Calculated properties

| Compound | Space group | Case | expt. | Functional | Remark | Result |
|---|---|---|---|---|---|---|
| orthorhombic Mn1 O2 | Pnnm, No. 58 | - | - | DFT (PBEsol) | - | lattice parameter a 4.326 Å; unit-cell parameter b 4.412 Å; cell length c 2.828 Å |
| trigonal Hf1 Pt1 S2 Se2 | P3̄m1, No. 164 | neutral point defect Pt_Se, 24-atom supercell, referenced to the pure elements | - | r2SCAN-L | doubtful: it includes the strain energy of another functional's geometry | energy of formation 1.50 eV |
| cubic Ga1 Pd1 Rh1 Zn1 | F4̄3m, No. 216 | - | - | DFT (PBEsol) | - | density of states within about 0.2 eV of the Fermi energy 0.469 states/eV per atom; avg. Fermi velocity v_F 5.094 10⁵ m/s |
| AlF3 | Pm-3m | Ga substituting for Al, 1 in 16 | undoped AlF3 (R-3c): band gap 11.0 eV (approximate value) | GW (G0W0@r2SCAN) | - | computed largest spacing between adjacent energy levels near the Fermi level 12.44 eV; computed energy separation between the highest filled and lowest empty states 12.44 eV |
| RbKCdO2 | I4mm | (100) surface, 8.0 Å film | - | hybrid DFT (HSE06) | - | mean distance to the closest neighbouring atom 2.210 Å; vertical distance between the film's topmost and bottommost nuclei 6.522 Å; closest atom–atom distance 1.955 Å |
| cubic Ca1 F1 H1 | F4̄3m, No. 216 | - | - | hybrid DFT (HSE06) | - | optical absorption threshold at 10 per micron 6.567 eV; optical reflectance for 589 nm light 5.347 %; RI at 589 nm 1.602; k at 589 nm 0.000; RI at 193 nm 2.186; k at 193 nm 0.009 |
| Pd6Cu2Ge | C2/m | - | - | PET-OMat-S (machine-learned potential) | - | formation enthalpy -0.23 eV per atom |
| monoclinic C1 N5 Nb5 W1 | Cm, No. 8 | - | - | hybrid DFT (HSE06) | - | density of states within about 0.4 eV of the Fermi energy 0.157 states/eV per atom |
| tetragonal Cr2 Hg1 Se4 | I4₁/amd, No. 141 | point defect Au_Hg, 1 out of 4 | - | PBEsol+DMFT | - | maximum PM-phase persistent d-shell moment 3.267 Bohr magnetons; maximum instantaneous local moment of a d shell 3.478 Bohr magnetons |
| NaInSi2O6 | C2/c | - | - | hybrid DFT (HSE06) | - | computed largest spacing between adjacent energy levels near the Fermi level 5.584 eV; computed energy separation between the highest filled and lowest empty states 5.584 eV |
| Nb4Mn6SiGe | P-3m1 | - | - | DFT (PBEsol) | - | density of states within about 0.4 eV of the Fermi energy 1.067 states/eV per atom; spin polarization near the Fermi level 45.10 %; G_Hill 101.3 GPa; Young's modulus (Voigt–Reuss–Hill average) 265.8 GPa; largest normal-mode wavenumber at the simulation cell's Brillouin-zone center 435.0 cm-1; maximum local spin moment 1.010 Bohr magnetons |
| monoclinic B4 Cr3 Mo1 | Cm, No. 8 | - | - | PET-OMat-S (machine-learned potential) | - | volume 8.9 A^3/atom |